First-principles data

According to AM05, CaNiF$_5$ (Immm) has a net magnetic moment of 0.00 μB per atom.